Calculated properties

According to r²SCAN, orthorhombic Mg2HfB6 (Cmmm) has a resistivity at 300 K of 9.3 μΩ cm.
According to r2SCAN+rVV10, monoclinic Gd2RhIrB4 (P2_1/m) (remark: the magnetic order is undecided) has a net moment of 1.75 μB per atom.
At the r2SCAN+rVV10 level, monoclinic Pt5Hf4GeS20 (C2/m) shows a net moment of 0.00 μB per atom.
At the GGA-PBEsol level, Zr3Cu2AlN (Fd-3m) shows a bulk modulus of 159 GPa.
At the Boltzmann equation in PET-MAD, on a structure that the potential relaxed and DFT didn't level, orthorhombic ordered Cs0.25K0.75AlO2 (Pca2_1) (temperature: 300) shows a mean lattice thermal conductivity at 300 K by the Boltzmann equation in a learned potential of 1.93 W/(m K), a lattice thermal conductivity in its best direction at 300 K by the Boltzmann equation in a learned potential of 2.03 W/(m K), a lattice thermal conductivity in its worst direction at 300 K by the Boltzmann equation in a learned potential of 1.77 W/(m K), a ratio of the best direction's lattice thermal conductivity to the worst's at 300 K by the Boltzmann equation in a learned potential of 1.15, a mean lattice thermal conductivity with one isotope of each element at 300 K by the Boltzmann equation in a learned potential of 1.93 W/(m K) and a mean width of the phonons, as a share of their frequency, at 300 K by the Boltzmann equation in a learned potential of 4.20 %.
According to r²SCAN, monoclinic Y2Sc4Si6O21 (C2) has a bulk modulus of 161 GPa.
According to isotropic Eliashberg theory in r2SCAN, rhombohedral Mg2BC (R3m) (spin-orbit: if heavy) has a superconducting temperature by isotropic Eliashberg theory of 4.6 K.
At the r2SCAN+rVV10 level, AgO2 (P-3m1) shows a net moment of 0.00 μB per atom.
At the r²SCAN level, orthorhombic NaGaTe2 (Cmc2_1) (remark: without LO-TO splitting) shows a top optical phonon of 231 cm⁻¹.
According to r2SCAN, Reuss's bound at 300 K, YRhB2O6 (C2/c) has a Reuss bulk modulus at 300 K by r2SCAN of 208.9 GPa.
According to Meep, on r2SCAN+rVV10 with the gap of HSE06, orthorhombic Ba2PdO3 (Immm) has a wire-grid extinction ratio at 193 nm of 36.9 dB and a wire-grid transmittance at 193 nm of 29 %.
At the r2SCAN+rVV10 level, chalcopyrite CuInTe2 shows a shear modulus of 22 GPa and a Young's modulus of 57 GPa. In experiments on it, the Young's modulus is 64 GPa (chalcopyrite, ultrasound).